rSCAN gives SnGeS3Se (P1) (+1.5% biaxial strain in the (001) plane) (remark: doubtful) a hole mass (harmonic mean over directions) of 1.080 m_e. LDA gives ordered Cd0.25Zn0.75O (C2/m) (remark: doubtful) a hole mass (harmonic mean over directions) of 0.740 m_e. PBEsol predicts that an isolated sheet of gallium telluride (GaTe) (both in-plane lattice constants changed by +1%) has a hole mass (harmonic mean over directions) of 0.321 m_e, an energy relative to the unstrained cell of 1.121 meV/atom and a mean in-plane stress, positive in tension of 0.542 N/m. LDA predicts that ScGe2SbSe5 (P3m1) has a hole mass (harmonic mean over directions) of 0.582 m_e. r2SCAN+rVV10 predicts that Li2PBiO6 (R3) (remark: doubtful) has a hole mass (harmonic mean over directions) of 2.982 m_e. LDA predicts that tin dioxide (SnO2) (P3221) (remark: doubtful) has a hole mass (harmonic mean over directions) of 0.985 m_e. r2SCAN+D3(BJ) gives Zr3S2Se4 (P-3m1) a hole mass (harmonic mean over directions) of 0.291 m_e. SCAN predicts that AlBP2 (P3m1) (biaxial ε_∥ = +1%, (0001) plane) has a hole mass (harmonic mean over directions) of 0.430 m_e.